Formula; System; Method; Remark; A_iso(⁶⁹Ga) [MHz]; Axial hyperfine coupling constant b of ⁶⁹Ga (with A∥ = a + 2b) [MHz]
GaN; V_N–Fe_Ga center, charge 0, spin 2, about Cs symmetry, nucleus: Ga with 4 N at 1.92 to 1.96 Å, 3.16 Å from the atom with the most spin, mean of 4 alike; DD-PBE0 on HSE06 geometries; the isotropic part lacks core polarization; 10.0; 0.89